Computed values

rev-vdW-DF2//r²SCAN+rVV10 run on clean InAs(111)B-2×2, reaction Al(CH3)3(g) → Al(CH3)2* + CH3* (dissociative adsorption) at two atoms of one trimer (bare As and bare As), 1.92 nm² cell (remark: not checked against measurements; other bonds change too) finished: reaction energy from separated reactants to product = 0.57 eV